Computed values

crystal & space group & system & method & remark & result & experiment \\
\hline
ordered AgIn0.5Al0.5O2 & P2/m & - & HSE & - & calculated band gap 2.12 eV & - \\
KGaGeSe4 & Pnnm & - & HSE & - & calculated least direct gap 2.47 eV & - \\
Mg2NiNb2O8 & C2/c & (001) surface plane & r²SCAN & - & surface energy 1.22 J/m2 & - \\
Mo3FeB3 & Cmcm & (130) surface plane & r²SCAN & on (130), next to Fe and Mo & barrier to splitting adsorbed N2 in r2SCAN 0.99 eV & - \\
arsenopyrite-type RhSb2 & - & - & r2SCAN+rVV10 & - & density 8.73 g/cm³; energy above competing phases -42 meV/atom; cohesive energy 4.28 eV/atom & density 8.89 g/cm³ (X-ray) \\
V2O3 & Ibca & - & r2SCAN+U & - & shear modulus 87 GPa; Young's modulus 229 GPa & V2O3 (α-Al2O3 type (trigonal), R-3c): shear modulus 80.18 GPa (single crystal, 273 K, Hill average, ultrasonic pulse) \\
HfTiRu2 & P4/mmm & (110) surface & the study of adsorption in HSE06+D4 (starting from r2SCAN's structures) & - & adsorption energy of H by HSE06+D4 -1.26 eV & - \\
Co6Pd5 & P-1 & - & r²SCAN & - & bulk modulus 177 GPa & - \\
YMoO3 & Pnma & (010) surface plane & r2SCAN+U+rVV10 & may be polar & surface energy 2.13 J/m2 & - \\
Cu2MgSiS4 & Pmn21 & - & HSE06 with spin-orbit coupling where it matters, averaged at 300 K, over all directions & - & mean hole mass in HSE06 1.09 mₑ & - \\
Cd(SeH)Br & P63mc & - & r2SCAN+rVV10 & - & shear modulus 5 GPa; Young's modulus 14 GPa & - \\
Zr2Tc & Cmcm & (011) surface plane & r²SCAN & - & surface energy 1.96 J/m2 & - \\
Ag2HgSnTe3S & Cm & (110) surface plane & r2SCAN+rVV10 & - & surface energy 0.36 J/m2 & - \\
Sr2MnAs2 & Ibam & - & r2SCAN+rVV10 & - & largest atomic moment 3.97 μB; magnetisation 0.00 T; lead of parallel spins over the best other order -225 meV per magnetic atom & - \\
Ag2MgSiTe4 & I-4 & (121) surface plane & r2SCAN+rVV10 & may be polar & surface energy 0.47 J/m2 & - \\
CsHf2(AsO4)3 & R-3c & - & evGW0 from r2SCAN & - & least direct gap by evGW0 7.94 eV & - \\
Hf5Sn2 & P-3m1 & (10-17) surface plane & r²SCAN & - & work function 4.12 eV & - \\
Mn2Co3Al & Cmmm & - & r²SCAN & - & spin polarisation of the current, negative for the minority spin 87 %; lowest plasma frequency of any direction 2.37 eV; highest plasma frequency of any direction 3.80 eV; resistivity times mean free path 18.2 10⁻¹⁶ Ω m²; resistivity times mean free path, along the best axis 14.0 10⁻¹⁶ Ω m²; resistivity times mean free path, along the worst axis 33.3 10⁻¹⁶ Ω m² & - \\
Mg2ZnP2 & P3m1 & - & r2SCAN+rVV10 & - & volume 18.1 Å³/atom & - \\
Sr2SiS4 & P21/m & - & r2SCAN+rVV10, without spin-orbit coupling, over all directions & - & mean electron mass 0.93 m_e & - \\
Be8Si9Sb15 & C2 & NM calculation & HSEsol & - & volume 23.4 Å³/atom & - \\
D023 HfAl3 & - & - & GGA-PBEsol & - & density 6.43 g/cm³; energy above competing phases -69 meV/atom; states at Fermi level 0.29 per eV per atom & density 6.31 g/cm³ (X-ray) \\
cubic perovskite SrSiO3 & - & - & HSE & - & calculated least direct gap 5.52 eV & - \\
MnFeAs & P-62m & - & r²SCAN & - & energy of formation -0.21 eV/atom & - \\
ordered ZnTe0.8S0.2 & Imm2 & - & r2SCAN+rVV10 & - & density 5.52 g/cm³; energy above competing phases 30 meV/atom; cohesive energy 2.74 eV/atom & - \\
ordered Mg0.75Zn0.25O & Cm & - & G0W0 from r2SCAN & - & calculated excess of the least direct gap over the band gap by G0W0, before the exciton 0.00 eV & - \\
SrV2O6 & Pnma & - & r2SCAN+U & - & shear modulus 46 GPa; Young's modulus 116 GPa & - \\
Cu2ZnSnTe3Se & Cm & (001) surface plane & r²SCAN & - & surface energy 0.32 J/m2 & - \\
ordered Cd0.25Zn0.75Te & I-42m & - & r2SCAN+rVV10 & - & volume 29.6 Å³/atom & - \\
columbite-type NiV2O6 & - & - & r2SCAN+U & the magnetic order is undecided & largest atomic moment 1.67 μB; magnetisation 0.26 T; lead of parallel spins over the best other order 0.0 meV per magnetic atom & - \\
Zr4C3 & C2/m & - & r²SCAN & - & energy of formation -0.92 eV/atom & - \\
YFeH4 & Cmcm & - & r2SCAN+rVV10 & - & shear modulus 64 GPa; Young's modulus 162 GPa & - \\